DFT results

We ran DFT-HSE06 on rhombohedral SrReF6 (R-3m) (on the lattice of BaReF6) and found that its magnetic moment per atom is 0.38 μB per atom. We ran DFT (LDA) on monoclinic Ti2MnSe3S3 (Cm) and found that its magnetic moment per atom is 0.32 μB per atom. When rhombohedral V4IrNi3 (R-3m) is calculated with DFT-PBEsol, the magnetic moment per atom is 0.15 μB per atom. We ran DFT (LDA) on V2CoNi3 (P4/mmm) and found that its magnetic moment per atom is 0.38 μB per atom. We ran DFT-r2SCAN on rhombohedral LaFeO3 (-1% uniaxial strain along [11-20]) and found that its magnetic moment per atom is 0.98 μB per atom. As measured, unstrained LaFeO3 (orthorhombic perovskite, Pnma) has a saturation moment per atom of 0.0088 μB (single crystal, in a saturating field, weak ferromagnetic moment of canted antiferromagnet, bulk). We ran r2SCAN-L on orthorhombic ZrCrSi4C6 (Pmm2) (-1% uniaxial strain along [001]) and found that its magnetic moment per atom is 0.15 μB per atom. We ran DFT-PBEsol on tetragonal Pr2HfN2S2 (I4/mmm) and found that its magnetic moment per atom is 0.57 μB per atom. We ran DFT-PBEsol on Pd3Co2 (Cmmm) (spins parallel) and found that its magnetic moment per atom is 0.94 μB per atom. When hexagonal FeCoSi (P63/mmc) is calculated with DFT (LDA), the magnetic moment per atom is 0.59 μB per atom. We ran DFT-r2SCAN on orthorhombic ordered MnSe0.5Te0.5 (Pmmn) (+1% biaxial strain in the (001) plane) (remark: not the ground state) and found that its magnetic moment per atom is 2.49 μB per atom. We ran DFT-PBEsol on Ti2CoAu (P4/mmm) (remark: doubtful: it relaxed to a cell whose proportions differ from the given one's by over 8%) and found that its magnetic moment per atom is 0.15 μB per atom. When cubic Mn3Ge (Pm-3m) (-3% uniaxial strain along [001]) is calculated with DFT (LDA), the magnetic moment per atom is 1.18 μB per atom. As measured, unstrained Mn3Ge (D0_22, I4/mmm) has a saturation moment per atom of 0.23 μB (298 K, composition Mn3.4Ge). When cubic VPd7 (Fm-3m) is calculated with vdW-DF-cx, the magnetic moment per atom is 0.18 μB per atom. When tetragonal MnAu9Cu2 (P4/mmm) (at 10 GPa) is calculated with DFT-r2SCAN, the magnetic moment per atom is 0.38 μB per atom. We ran DFT-PBEsol on monoclinic InCoGaF6 (C2) and found that its magnetic moment per atom is 0.33 μB per atom. When AlB2-type MnB2 (P6/mmm) (+2.25% shear strain between [1-100] and [0001]) is calculated with DFT-HSE06, the magnetic moment per atom is 0.00 μB per atom. When unstrained MnB2 (P6/mmm) is measured, the saturation moment per atom is 0.19 μB (per Mn atom, corrected for Mn3B4 impurity).